Calculated properties

According to DFT-PBE, tetragonal zirconium titanate in I4$_1$/a has an electron effective mass of 2.00 m₀.
At the DFT-PBEsol level, Co at the Ni position (Co$_{Ni}$) in rhombohedral NiFeSb in R3m (1 in 8) (remark: doubtful: the moment doesn't fit the electron count, so bands are partly filled on this k-mesh) shows a total magnetization of the cell of 0.671 μ_B and a largest local spin magnetic moment μ$_{spin}$ of 2.923 μ_B.
According to PBE0@PBE, a 2D sheet of rhombohedral cadmium chloride in R-3m (1 layer) has an ionization energy of 9.35 eV.
At the PET-OMat-S (machine-learned potential) level, monoclinic Fe$_3$NiSbAs$_7$ in Pm shows a formation enthalpy of -0.20 eV atom⁻¹.
At the r2SCAN+D3(BJ) level, monoclinic WMoS$_2$Te$_2$ in Cm shows a formation enthalpy of -0.55 eV atom⁻¹.
According to DFT-PBEsol, Al substituting for Si (8-fold site) in Ca5Si3 in Fmmm (1 in 12) has a substitution energy of 0.94 eV.
According to DFT-PBEsol, the (10-11) surface of alpha-MoB2 in P6/mmm (6.1 Å film) has a specific surface energy of 1.44 J/m^2.
According to DFT (LDA), rhombohedral PtTe in R-3m has a density of states N(E) averaged over approximately E$_F$ ± 0.4 eV of 0.458 states/eV per atom.
At the HSE06@PBE level, a (100)-oriented slab of alumina (about 12 Å thick) shows an ionization energy of 8.27 eV.
According to HSE06@PBE, a neutral O self-interstitial (O$_{i}$) in hexagonal tungsten dioxide in P6$_3$/mmc (24-atom cell) has a theoretical maximum gap around the Fermi energy of 1.775 eV and a theoretical energy of the lowest unoccupied state relative to the highest occupied state of 1.775 eV.
According to DFT-PBE, the (001) surface of SrAg2Hg in Cmcm (11.3 Å film) has an average nearest-neighbour interatomic distance of 2.954 angstrom, a distance between the top and bottom atomic planes of the slab of 10.07 angstrom and a minimum interatomic distance of 2.759 angstrom.
According to DFT-PBE, the (110) surface plane of tetragonal WGeSi in I4mm (9.2 Å film) has a density of states N(E) averaged over approximately E$_F$ ± 0.2 eV of 0.569 states/eV per atom.